| compound | case | method | remark | result |
|---|---|---|---|---|
| amorphous In-Ga-Zn oxide (In:Ga:Zn = 3:2:1) | O atom (neighbours Ga at 1.85 Å (which has 4 O), Zn at 1.95 Å (4 O), In at 2.14 Å (6 O); 2.57 Å from the defect) at interstitial H (charge -1; as H on metal; nearest metals In at 1.8 Å, Ga at 2.0 Å, Zn at 2.0 Å, Ga at 2.8 Å and Ga at 3.1 Å) | DFT-r2SCAN | such values missed their lab check; a learned potential made the glass; usually not the lowest form at this charge | ¹⁷O NMR quadrupolar coupling parameter C_Q 4.95 MHz; quadrupolar asymmetry 0.21 |
| near-interface Ge dangling bond with three Ge back-bonds at HfO2/Ge(001) | 0.7 Å into the Ge from interface 2, the lower (001) face of Ge against HfO2, total charge 0, reaction: Ge-H + H′2 → Ge-H′ + HH′ | DFT-HSE06 | one path at one site in one model; an end point may not be fully relaxed; the path dips below its start; not checked against measurements | energy of the reaction's starting structure, taking the isolated uncharged passivated site plus H2 in vacuum as zero 0.11 eV |